DFT results

Task: estimate the r²SCAN result for the Ag-Al compound Ag4Al7 (Cm, no. 8).
Answer: mean Bader charge (Ag) -0.84 e and mean Bader charge (Al) 0.48 e

Task: estimate the r²SCAN+rVV10 result for Ba2GeN (Pnma, no. 62).
Answer: mean Bader charge (Ba) 1.20 e, mean Bader charge (Ge) -0.76 e and mean Bader charge (N) -1.65 e

Task: estimate the r²SCAN result for Sc4AgAu2Zn (R-3m).
Answer: mean Bader charge (Sc) 1.59 e, mean Bader charge (Ag) -1.21 e, mean Bader charge (Au) -2.08 e and mean Bader charge (Zn) -1.00 e

Task: estimate the r²SCAN result for DyNiGa2 (Cmcm).
Answer: mean Bader charge (Dy) 1.51 e, mean Bader charge (Ni) -0.84 e and mean Bader charge (Ga) -0.34 e

Q: What does r²SCAN+U+rVV10 give for the rubidium bismuth cobalt chloride RbBiCo2Cl8 (R-3, no. 148)?
A: The mean Bader charge (Rb) is 0.90 e, the mean Bader charge (Bi) is 1.78 e, the mean Bader charge (Co) is 1.22 e and the mean Bader charge (Cl) is -0.64 e.

Task: estimate the r²SCAN+rVV10 result for the Cs-Eu-Bi compound CsEuBi (P4/nmm, no. 129).
Answer: mean Bader charge (Cs) 0.68 e, mean Bader charge (Eu) 1.19 e and mean Bader charge (Bi) -1.86 e

Q: What does r²SCAN give for the Sc-Nb-Pd compound Sc3NbPd12 (P4/mmm, no. 123)?
A: The mean Bader charge (Sc) is 1.66 e, the mean Bader charge (Nb) is 1.52 e and the mean Bader charge (Pd) is -0.54 e.

Task: estimate the r²SCAN result for ScRuRhIn (F-43m).
Answer: mean Bader charge (Sc) 1.58 e, mean Bader charge (Ru) -0.93 e, mean Bader charge (Rh) -1.04 e and mean Bader charge (In) 0.40 e

Task: estimate the r²SCAN result for MnPaSeS2 (P21/m, no. 11).
Answer: mean Bader charge (Mn) 1.24 e, mean Bader charge (Pa) 2.16 e, mean Bader charge (Se) -1.08 e and mean Bader charge (S) -1.16 e

Task: estimate the r²SCAN result for the scandium palladium selenide Sc2PdSe (Cmcm, no. 63).
Answer: mean Bader charge (Sc) 1.61 e, mean Bader charge (Pd) -1.74 e and mean Bader charge (Se) -1.48 e

Task: estimate the r²SCAN+rVV10 result for La4GeSe3 (I4/mmm, no. 139).
Answer: mean Bader charge (La) 1.57 e, mean Bader charge (Ge) -1.88 e and mean Bader charge (Se) -1.46 e

Task: estimate the r²SCAN result for the Na-Hg compound Na3Hg2 (P42/mnm, no. 136).
Answer: mean Bader charge (Na) 0.74 e and mean Bader charge (Hg) -1.11 e

Q: What does r²SCAN give for the manganese palladium antimonide Mn2Pd3Sb (P-3m1, no. 164)?
A: The mean Bader charge (Mn) is 0.87 e, the mean Bader charge (Pd) is -0.66 e and the mean Bader charge (Sb) is 0.23 e.

Q: What does r²SCAN give for the Ti-Co-Zn compound TiCoZn2 (Pmmn, no. 59)?
A: The mean Bader charge (Ti) is 1.31 e, the mean Bader charge (Co) is -0.67 e and the mean Bader charge (Zn) is -0.32 e.

Q: What does r²SCAN+rVV10 give for the silver magnesium tin selenide AgMgSnSe4 (Imma, no. 74)?
A: The mean Bader charge (Ag) is 0.43 e, the mean Bader charge (Mg) is 1.67 e, the mean Bader charge (Sn) is 1.35 e and the mean Bader charge (Se) is -0.86 e.

Q: What does r²SCAN give for the calcium copper iridium nitride Ca2CuIrN2 (Pmmm, no. 47)?
A: The mean Bader charge (Ca) is 1.46 e, the mean Bader charge (Cu) is 0.24 e, the mean Bader charge (Ir) is -0.17 e and the mean Bader charge (N) is -1.50 e.

Task: estimate the r²SCAN+rVV10 result for K5AgBi2 (R-3m).
Answer: mean Bader charge (K) 0.72 e, mean Bader charge (Ag) -0.56 e and mean Bader charge (Bi) -1.52 e

Task: estimate the r²SCAN result for Ba5In3Ga2Sn (P-6m2).
Answer: mean Bader charge (Ba) 1.12 e, mean Bader charge (In) -0.50 e, mean Bader charge (Ga) -0.95 e and mean Bader charge (Sn) -2.16 e

Q: What does r²SCAN give for the Ta-Nb-V-Ru compound TaNbVRu (F-43m, no. 216)?
A: The mean Bader charge (Ta) is 0.56 e, the mean Bader charge (Nb) is 0.72 e, the mean Bader charge (V) is 0.36 e and the mean Bader charge (Ru) is -1.64 e.

Task: estimate the r²SCAN+rVV10 result for C14H10F2N2O2 (P21/c).
Answer: mean Bader charge (C) 0.28 e, mean Bader charge (H) 0.17 e, mean Bader charge (O) -1.24 e, mean Bader charge (N) -0.89 e and mean Bader charge (F) -0.69 e

Task: estimate the r²SCAN result for the Sc-Fe-Ga compound ScFe5Ga7 (Imm2, no. 44).
Answer: mean Bader charge (Sc) 1.54 e, mean Bader charge (Fe) -0.09 e and mean Bader charge (Ga) -0.16 e

Q: What does r²SCAN give for NiPt(CN)6 (Fm-3m, no. 225)?
A: The mean Bader charge (Ni) is 1.42 e, the mean Bader charge (Pt) is 1.08 e, the mean Bader charge (C) is 0.94 e and the mean Bader charge (N) is -1.36 e.

Q: What does r²SCAN+rVV10 give for Pb2Sb2S5 (Pnma)?
A: The mean Bader charge (Pb) is 1.09 e, the mean Bader charge (Sb) is 1.23 e and the mean Bader charge (S) is -0.93 e.

Task: estimate the r²SCAN result for the Ba-Ag-Al compound BaAg2Al5 (Immm, no. 71).
Answer: mean Bader charge (Ba) 1.18 e, mean Bader charge (Ag) -2.07 e and mean Bader charge (Al) 0.59 e